Compound  Space group  System  Method  Remark  Result
triclinic Ag2Au10Ca  P-1, no. 2  Mg on the Ag site, 1-in-4 replacement  DFT (PBEsol)  -  substitution energy -1.26 eV
tetragonal InSe4Y8  I4/m, no. 87  -  DFT (r2SCAN)  -  lattice constant a 13.40 Å; lattice constant c 3.981 Å; density 5.301 g/cm³; mean distance to the nearest neighbour 2.862 Å; shortest distance between two atoms 2.811 Å
orthorhombic Ce2S3(010) surface  Pnma, no. 62  film thickness 7.9 Å  MACE-MPA-0 (machine-learned potential)  -  surface energy 0.83 J/m²
monoclinic CsLiMgS2  C2/m, no. 12  neutral vacant Mg site, 30 atoms per supercell  r2SCAN+D4  -  theoretical widest gap near the Fermi level 3.456 eV; theoretical gap between filled and empty levels 0.000 eV
cubic GeIrMgRu  F-43m, no. 216  Ca on the Mg site, 1-in-8 replacement  DFT (PBEsol)  doubtful  substitution energy 1.08 eV
hexagonal CNi3  P6_322, no. 182  Pd on the Ni site, 1-in-18 replacement  DFT (LDA)  doubtful: it includes the strain energy of another functional's geometry  substitution energy 0.54 eV
monoclinic S4TeZr  P2/m, no. 10  2D sheet, 4-layer slab  r2SCAN+D3(BJ)  doubtful  electron effective mass 0.40 electron masses
hexagonal NiO2  P6_3mc, no. 186  2D sheet, 3-layer slab  optPBE-vdW  -  electron effective mass 0.87 electron masses
tetragonal In4TaTi5(101) surface  P4/mmm, no. 123  film thickness 11.7 Å  r2SCAN+D3(BJ)-ATM  doubtful: it includes the strain energy of another functional's geometry  surface energy 1.94 J/m²
tetragonal CaIr4Si4Zr  P4/mmm, no. 123  Pd on the Ir site, 1-in-12 replacement  hybrid DFT (HSE06)  doubtful: it includes the strain energy of another functional's geometry  substitution energy 0.67 eV
orthorhombic Co5MoTi6  Immm, no. 71  Hf on the Ti site (8-fold site), 1-in-12 replacement  DFT (PBEsol)  -  substitution energy 0.27 eV
beta-Cl3CrRb(100) surface  -  film thickness 6.0 Å  hybrid DFT (HSE06)  not the ground state  surface energy 0.11 J/m²
tetragonal Br2Cl4OsRb2(101) surface  I4/mmm, no. 139  film thickness 11.6 Å  mTASK  -  ionization energy 5.03 eV
monoclinic InN4Sc2Y  P2/m, no. 10  -  BLYP  doubtful: it includes the strain energy of another functional's geometry  formation energy -1.23 eV per atom
trigonal CdSe2TeZn2(11-20) surface  P3m1, no. 156  film thickness 4.2 Å  hybrid DFT (HSE06)  -  mean distance to the nearest neighbour 2.457 Å; distance between the film's outermost nuclei 2.763 Å; shortest distance between two atoms 2.386 Å
L12 CoPt3  -  Na on the Co site, 1-in-8 replacement  PBEsol+DMFT  -  largest lasting moment of a d shell in the paramagnet 1.730 μB; largest instantaneous moment of a d shell 1.946 μB
tetragonal Ga2S2Te  I4_1md, no. 109  Co on the Ga site, 1-in-16 replacement  hybrid DFT (HSE06)  -  substitution energy 1.08 eV
monoclinic Al2Ga2InSb5(010) surface  Cm, no. 8  film thickness 4.4 Å  DFT (PBEsol)  -  ionization energy 4.96 eV
rhombohedral INa2O6Sc(11-20) surface  R-3, no. 148  film thickness 11.0 Å  DFT (r2SCAN)  -  mean distance to the nearest neighbour 1.940 Å; distance between the film's outermost nuclei 10.37 Å; shortest distance between two atoms 1.787 Å
orthorhombic Co5MoRuTa  Amm2, no. 38  -  hybrid DFT (HSE06)  -  volume 11.8 Å³ per atom
KCuH2  C2/m  -  r2SCAN+D3(BJ)-ATM  -  theoretical widest gap near the Fermi level 1.548 eV; theoretical gap between filled and empty levels 1.548 eV
SrCoSeO6  P312  (11-20) surface, 4.9 Å film  HISS  -  theoretical band gap 3.81 eV
orthorhombic GeLa2S5(100) surface  Pbam, no. 55  film thickness 11.6 Å  MS1  -  work function 5.56 eV
La2Co3RuGe4  P-4m2  -  DFT (r2SCAN)  -  density of states within about 0.4 eV of the Fermi level 0.575 states/eV per atom; spin polarisation near the Fermi level 7.47 %; largest spin moment on one atom 0.902 μB